First-principles data

HfSeTe in No. 24 was studied in GGA-PBEsol, where its average volume per atom equals 34 Å³ per atom.
NbSCl2 in No. 5 was studied in rev-vdW-DF2, where its formation enthalpy equals -1.2 eV per atom.
Hg2Mg5S4Se3 in No. 160 was studied in r2SCAN meta-GGA, where its average volume per atom equals 25 Å³ per atom.
Within HISS, FeCuSi in No. 63 (P = 16 GPa) is found to have an electronic density of states near the Fermi level (within about 0.4 eV) of 0.186 states/eV per atom and a maximum local spin moment of 2.572 μB.
Be2Hg3Se2Te3 in No. 160 was studied in MGGAC, where its calculated smallest valence-to-conduction band gap at the same k-point equals 0.742 eV.
Within DFT-LDA, RuCoNi in No. 156 is found to have an average volume per atom of 11 Å³ per atom.
Sn3S5Te in P3m1 was studied in r2SCAN+rVV10, where its electronic density of states near the Fermi level (within about 0.2 eV) equals 0.166 states/eV per atom.
Au3AgSn3 in No. 8 was studied in PET-OMat-S (machine-learned potential), where its incompressibility equals 72 GPa.
SnPt3S8 in No. 12 was studied in HSE06 hybrid DFT, where its calculated band-gap energy equals 1.5 eV.
Within r2SCAN+D3(BJ), PbH4 in No. 15 (P = 2 GPa) (remark: doubtful) is found to have a hole effective mass (harmonic mean over directions) of 0.922 m0.
Within PET-OMat-S (machine-learned potential), RuCo2CuAl4 in No. 139 is found to have an average volume per atom of 12 Å³ per atom.
ZrPt2Mg in No. 131 was studied in GGA-PBEsol, where its electronic density of states near the Fermi level (within about 0.4 eV) equals 0.633 states/eV per atom.
Within HSE06@PBE, BaAl2ZrO6 in No. 123 is found to have a calculated smallest valence-to-conduction band gap at the same k-point of 4.061 eV.
CrAg2 in No. 63 was studied in SevenNet-0 (machine-learned potential) (remark: not the ground state), where its GH equals 22.42 GPa, its Hill-averaged Young's modulus equals 61.14 GPa, its polycrystalline Poisson's ratio ν (Hill average) equals 0.364, its aggregate compressional wave velocity VP equals 3.514 km/s, its speed of sound (shear waves, polycrystal) equals 1.625 km/s and its Debye temperature (elastic) equals 210.1 K.
Within WC, CoCuAl in No. 107 (+1.5% uniaxial strain parallel to [100]) is found to have an electronic density of states near the Fermi level (within about 0.2 eV) of 0.477 states/eV per atom and a mean Fermi velocity ⟨vF⟩ of 3.896 10⁵ m/s.
Within r2SCAN meta-GGA, PbGa2Se2Te2 in No. 66 is found to have a formation enthalpy of -0.6 eV per atom.